Simulation summary

Formula, Symmetry, Theory, Remark, Result
K2SCl6, Fm-3m, hybrid DFT (HSE06), -, theoretical E_gap 2.7 eV
Au2 Ba1 Si2, "I4/mmm, #139", optPBE-vdW, without LO-TO splitting, maximum zone-center phonon frequency (no LO-TO splitting) 293 cm-1